First-principles data

[HSE06 with spin-orbit coupling where it matters, over all directions] Ba2TiSi2O8 (space group P4bm): effective mass of electrons = 3.95 m0
[HSEsol] double perovskite AlAgCs₂Br₆: calculated smallest direct gap = 2.37 eV, crystal density = 4.83 g/cm³
[r²SCAN+rVV10] cubic Cd₃MgTe₄ (space group No. 215), silver interstitial defect: binding energy for single-Ag insertion = -1.86 eV, relaxation volume of one Ag interstitial = 18.0 Å^3, total magnetic moment of the cell with one extra Ag atom relative to the pristine cell = 0.00 μB
[r²SCAN] monoclinic Ta₁₂AlGd₃O₃₆ (space group No. 8) (remark: the magnetic order is undecided): magnetization M = 0.1 μ_B/atom
[r²SCAN] tetragonal Sc₄SiSe₃ (space group No. 139): γ (most stable face and termination) = 0.62 J m-2, work function of the most stable termination of the lowest-energy surface = 3.26 eV
[r²SCAN] Y3MgIn (space group Cmcm): formation enthalpy = -0.3 eV per atom
[r²SCAN] monoclinic Ag₃Pd₆Ge(311̄) surface (space group No. 11): surface energy per unit area = 1.2 J m-2
[r²SCAN] Co7Pt3 (space group C2/m), (11-2) surface: r²SCAN adsorption energy of CO = -1.628 eV
[r²SCAN, harmonic] monoclinic TiSc₂N₃ (space group No. 12), element: Ti: one-dimensional root-mean-square displacement of titanium at 298 K from r2SCAN = 0.059 angstrom
[r²SCAN+rVV10] orthorhombic Sr₂Sb₂O₇(110) surface (space group No. 74) (remark: may be polar): surface energy per unit area = 1.6 J m-2
[DD-RSH-CAM, as a correction to r²SCAN] beta-NaFeO2-type ZnGeN₂(010) surface: ionisation energy (DD-RSH-CAM) = 7.13 eV, electron affinity (EA) from the DD-RSH-CAM hybrid functional = 3.42 eV
[r²SCAN] SrO2 (space group I4/mmm), (001) surface (remark: on (001), nearest to O): r2SCAN E_act for CH₄_ads dissociation = 1.90 eV, dissociative adsorption barrier of gas-phase CH₄ (r2SCAN) = 1.787 eV, E_TS for CH₄ dissociation in r2SCAN = 1.79 eV
[r²SCAN] orthorhombic AuY₂S (space group No. 63): shear elastic modulus = 39 GPa, modulus of elasticity = 103 GPa
[r²SCAN] cubic TlSc₃B (space group No. 221): K_0 = 82 GPa
[r²SCAN] trigonal HgMgLi₄(101̄2) surface (space group No. 164): surface energy per unit area = 0.6 J m-2
[r²SCAN] tetragonal AlMg₂AgTe₄(102) surface (space group No. 121): surface energy per unit area = 0.4 J m-2